DFT results

InAs (F-43m) at a substitutional Si doping level of 6.6×10²⁰ cm⁻³ (As-site dopant fraction x = 3.7%), periodic doping, neutral charge state, lattice vectors held at pristine r2SCAN+rVV10 values, SOC off by HSE06 on r2SCAN geometries (remark: this method missed its lab check) -> increase in the optical gap ΔEg,opt (undoped host, rigid bands, equal hole density) 0.414 eV, m_opt (pristine host, rigid-band model, equal hole density) 0.457 m₀, bare plasma frequency ωp of the pristine host under rigid-band p-type doping to the same carrier density 1.41 eV
gaseous triisopropylaluminium (Al(iPr)3), C atom (bonded to 3 H and C; one of 6 alike), in the isolated-molecule limit by RPBE ΔSCF on r2SCAN+rVV10 geometries (remark: its lab check passed, but lacked some of these elements) -> C 1s BE (vs. E_vac, one-point calibration to experiment) 290.14 eV, ΔBE(C 1s) vs. gas-phase CH4 (reference C bonded to 4 H) -0.70 eV
gaseous InF(OH), name: fluoro(hydroxo)indium by binary-encounter-Bethe (BEB) theory on Hartree-Fock orbitals with an ωB97M-V threshold (remark: not checked against measurements) -> total electron impact ionisation cross-section at 70 eV 6.21 Å², total electron impact ionisation cross-section at 100 eV 6.47 Å², total electron impact ionisation cross-section at 200 eV 5.79 Å², total electron impact ionisation cross-section at 500 eV 3.80 Å², total electron impact ionisation cross-section at 1000 eV 2.42 Å²
amorphous WO3 surface bearing 4.1 OH groups per square nanometer, a model of the native oxide on W metal, reaction MoO2Br2 → MoO2Br* + Br*, 1.46 nm² surface unit cell, gas-phase pressure of 10 Pa by transition-state theory on rev-vdW-DF2//r2SCAN+rVV10 (remark: this method missed its lab check on sticking probabilities; a lower path may exist; a structure isn't fully relaxed; one patch of a glass that a learned potential made; the product can fall back, so it assumes a further step that takes 1 s; the saddle may be that of another motion; with estimated vibrations) -> lg(r_net / s⁻¹) per site, competing pathways excluded, T = 150 °C -9.0, lg(r_net / s⁻¹) per site, competing pathways excluded, T = 250 °C -10.0, lg(r_net / s⁻¹) per site, competing pathways excluded, T = 350 °C -10.7, lg(r_net / s⁻¹) per site, competing pathways excluded, T = 450 °C -11.2
H2O(aq) + In(OH)2(NHIn(OH)2(H2O))(H2O)(aq) → In(OH)2(NH2)(H2O)(aq) + In(OH)3(H2O)(aq), 1 M undissociated species in pure water, implicit solvent only by LC-ωPBE-D3(BJ)/SMD//B3LYP-D4 (remark: checked against only a few measurements) -> Gibbs free energy of reaction at 25 °C -5.6 kJ/mol
amorphous HfO2 between TiN(001) electrodes with 5.2 more O per nm², Hf atom (bonded to 7 O at 2.04 to 2.35 Å; 2.8 Å from the defect's centre; 3.5 Å into the amorphous HfO2 from the electrode's outer plane) at H on O's site (2.6 Å into the amorphous HfO2 from the electrode's outer plane) in a stack by LAK ΔSCF on r2SCAN geometries (remark: atoms' shifts narrowly missed their lab check; one small model of the interface; the stack has a lower, rebuilt form; atoms move off their sites; a final state screened by an electron from the metal, up to 1 eV under the poorly screened one; the shift's zero is unsure by a few tenths of an eV; the frozen core made Hf's shifts 21% too large in test molecules) -> Hf 4f binding energy shift with respect to the average in defect-free amorphous HfO2 at 3–5.5 Å from the metal 0.51 eV
α-cristobalite SiO2(101) with 4.9 single silanols per nm², C atom (in a molecule with no bond to the surface; bonded to H, O and C) of intact adsorbed MeCHO, coverage 0.61 per nm² by r2SCAN on r2SCAN+rVV10 geometries (remark: at best metastable, as a reacted form is lower) -> atoms-in-molecules (AIM) charge on C in the ground state 0.98 e
non-crystalline InGaZnO4, O atom (of a hydroxyl; neighbours Ga at 1.95 Å (which has 4 O), In at 2.24 Å (6 O), In at 2.57 Å (5 O); H at 0.969 Å; 0.97 Å from the defect) at interstitial H (charge +1; as a hydroxyl; nearest metals Ga at 2.5 Å, In at 2.6 Å, In at 2.8 Å, Zn at 2.8 Å and Ga at 2.8 Å), broadened by 1 eV, energy scale aligned to the experimental peak of ZnO by r2SCAN with half a core hole (remark: not checked against measurements; a learned potential made the glass) -> O K-edge XAS peak cross-section (1st of 3 peaks) 1.20 Mb, cross section at the 2nd of 3 maxima in the O K-edge NEXAFS 1.32 Mb, O K-edge NEXAFS cross section at the 3rd of 3 maxima 0.65 Mb